Simulation summary

Task: estimate the DD-r2SCAN + one-dimensional multiphonon theory with HSE06 coupling result for Ge on Ga's site next to Mn on Ga's site in wurtzite GaN (space group P63mc) (net spin 4 μB at charge +1 and 5 μB at charge 0) (remark: other routes probably dominate; such values missed their lab check badly, and real capture can be far faster).
Answer: direct multiphonon capture cross-section at 300 K (electron capture at charge +1) 2.9e-22 cm²

Q: What does G0W0@ωB97X-D3(BJ)//ωB97X-D3(BJ) give for gaseous Ru(Me-amd)2 (name: bis(N,N'-dimethylacetamidinato)ruthenium) (remark: not checked against measurements)?
A: The binding energy of occupied level 19 (counted from the highest, with levels of like energy grouped) is 13.3 eV, the binding energy of occupied level 20 (counted from the highest, with levels of like energy grouped) is 13.9 eV, the binding energy of occupied level 21 (counted from the highest, with levels of like energy grouped) is 14.2 eV, the binding energy of occupied level 22 (counted from the highest, with levels of like energy grouped) is 14.5 eV, the binding energy of occupied level 23 (counted from the highest, with levels of like energy grouped) is 15.4 eV and the binding energy of occupied level 24 (counted from the highest, with levels of like energy grouped) is 15.8 eV.

Q: What does harmonic transition-state theory on optB88-vdW//rev-vdW-DF2 give for the cleavage of SiH3CH3* into SiH2CH3* and H* on the (111) face of Ni/Si-terminated NiSi predosed with 1.3 iPr-amd per square nanometre (1.54 nm² cell, iPr-amd: N,N'-diisopropylacetamidinate) (remark: the same calculation in rev-vdW-DF2 missed its lab check on clean surfaces' barriers; an adsorbed state may be short-lived; only an estimate, as no saddle converged)?
A: The log10 of the forward rate constant in s⁻¹ (200 °C) is 8.0, the log10 of the forward rate constant in s⁻¹ (300 °C) is 8.6 and the log10 of the forward rate constant in s⁻¹ (400 °C) is 9.1.

Q: What does r2SCAN on HSE06 geometries give for the calcium–zinc complex (Ca_Ga–Zn_Ga) in β-Ga2O3 (space group C2/m) (charge -1, spin 1/2, on the Ga site with 4 O at a mean 1.84 Å and the Ga site with 6 O at a mean 2.00 Å, about C1 symmetry, nucleus: O with 3 Ga at 1.87 to 2.00 Å, 2.5 Å from the atom with the most spin) (remark: in a test radical the isotropic part was over 25% off the all-electron value)?
A: The isotropic ¹⁷O hyperfine coupling a is -39.2 MHz and the axial ¹⁷O hyperfine coupling b (A∥ = a + 2b) is -26.3 MHz.

Q: What does r²SCAN give for an ordered alloy with Ir on 1 of 16 Cu sites in Cu (space group Fm-3m) (Cu15Ir cell with Im-3m symmetry, no net charge)?
A: The mean lattice constant a (of the host's cell) is 3.596 Å.

Task: estimate the r2SCAN+rVV10//rev-vdW-DF2 result for the reaction CH3OH* → CH3* + OH* on Ru(10-15) precovered with 8.9 O per nm² (1.35 nm² cell) (remark: the same calculation in rev-vdW-DF2 missed its lab check on clean surfaces' barriers; the search may have missed a lower arrangement of the layer).
Answer: activation barrier from the adsorbed reactant 1.95 eV, energy of the transition state relative to the gas-phase reactant 0.64 eV and energy of the transition state less that on the clean surface, both relative to the gas 0.60 eV

Task: estimate the ωB97M-V//r2SCAN+rVV10 result for SiH3(NMe2) adsorbed on bare monoclinic ZrO2(001) (adsorbed as the whole molecule, 0.93 per square nanometre) (remark: not checked against measurements; the surface is metastable, as it has a lower form; at best metastable, as a reacted form is lower in r2SCAN+rVV10).
Answer: adsorption energy (negative if bound) -2.18 eV

Q: What does HSE06 on r2SCAN geometries give for an O atom (bonded to 3 In and 1 Zn; to 3 In without the defect; 3.94 Å from the defect) at interstitial H (charge -1; as H on metal; nearest metals In at 1.9 Å, In at 1.9 Å, In at 2.5 Å, In at 3.1 Å and In at 3.4 Å) in amorphous In-Zn oxide (In:Zn = 2:1) (remark: such values missed their lab check; a learned potential made the glass; the structure isn't a minimum in HSE06; usually not the lowest form at this charge; includes a lasting rearrangement of the glass)?
A: The quadrupole coupling C_Q of ¹⁷O is 4.43 MHz.

Q: What does HSE06 ΔSCF on r2SCAN geometries give for Mg on Si's site next to interstitial C in 4H-SiC (space group P63mc) (4H polytype, charge -2, on the Si site with 4 C at 1.88 to 1.89 Å and the C site with 4 Si at 1.88 to 1.90 Å, atom: Mg with 5 C at 2.06 to 2.18 Å, part of the defect) (remark: such values missed their lab check, which had only other elements; the frozen core may make Mg's shifts 10 to 20% too large)?
A: The core-level Mg 2p binding-energy shift (relative to Mg on Si's site at charge -2) is 0.47 eV.

Q: What does r²SCAN give for antimony substituting for titanium (Sb_Ti) in hexagonal Ti5Si3 (space group P63/mcm) (most favorable crystallographically distinct site) (remark: not checked against measurements)?
A: The solution energy (against bulk Sb and bulk Ti) is 2.90 eV.

Task: estimate the r2SCAN+rVV10 result for adsorbed Fe cluster of size n = 6 on Pt(111) (minimum-energy configuration found, non-reacted with the surface) (remark: this method missed its lab check; includes a change of the slab's own moment; the program warned about an electronic state).
Answer: binding energy per atom against isolated adatoms (positive if bound) -0.02 eV, energy to detach one atom as an isolated adatom 0.03 eV, energy per atom relative to the bulk metal 0.22 eV, binding energy per atom against free atoms (positive if bound) 4.66 eV, energy to split into adsorbed clusters of 4 and 2 atoms 0.21 eV and energy to split into adsorbed clusters of 3 and 3 atoms 0.10 eV

Q: What does unimolecular rate theory on CCSD(T)//PBE0-D3(BJ) give for gaseous PtF4 (10 Pa in 100 Pa of N2) (remark: the same calculation in ωB97M-V missed its lab check on main-group rates; the program warned about an electronic state; spin-orbit coupling is treated only roughly)?
A: The log10 of an upper bound on the total one-step unimolecular decomposition rate in s⁻¹ (100 °C) is -21.8, the log10 of an upper bound on the total one-step unimolecular decomposition rate in s⁻¹ (200 °C) is -14.3, the log10 of an upper bound on the total one-step unimolecular decomposition rate in s⁻¹ (300 °C) is -9.5, the log10 of an upper bound on the total one-step unimolecular decomposition rate in s⁻¹ (400 °C) is -6.3 and the temperature at which an upper bound on the total one-step unimolecular decomposition rate reaches 0.01 s⁻¹ is 610 °C.

Q: What does r2SCAN on HSE06 geometries give for the boron–magnesium complex (B_Al–Mg_Al) in wurtzite AlN (charge +1, spin 1, about Cs symmetry, nucleus: N with 3 Al at 1.89 to 1.92 Å, with the most spin) (remark: in a test radical the isotropic part was over 25% off the all-electron value)?
A: The isotropic ¹⁴N hyperfine coupling a is 23.9 MHz and the axial ¹⁴N hyperfine coupling b (A∥ = a + 2b) is 18.2 MHz.

Q: What does optB88-vdW give for hexagonal MoS2 (space group P63/mmc) (2H, (10-10)[-12-10] shear, all other stress components relaxed) (remark: not checked against measurements; in r2SCAN+rVV10 an instability sets in before the peak)?
A: The engineering shear strain at the peak stress is 21 %.

Q: What does HISS give for N_i near the SiO2/Si3N4 interface (on the a-Si3N4 side, 5.9 Å from interface 1, bonds to Si: 3 at charge +1, 3 at charge -1) (remark: one site in one model; the defect moves or rebonds away from this site; the same calculation in HSE06 missed its lab check)?
A: The transition level above valence band of amorphous Si3N4 (+1/0) is 1.21 eV.

Q: What does ωB97M-V/SMD//B3LYP-D4 give for the second transition state in the aqueous cleavage of the Sn-O bond of Sn(OH)3-OSn(OH)3 (a cluster model of SnO2) by HF2⁻ (no further explicit waters, etchant at 1 mol/L, a path on which the metal first binds the new group; at this point: Sn-F forms)?
A: The Sn-O Wiberg bond order (bond to the leaving group) is 0.76, the intrinsic atomic orbital charge on the central Sn is 2.04 e, the intrinsic atomic orbital charge on the leaving O is -1.03 e and the Sn-F Wiberg bond order (forming bond) is 0.05.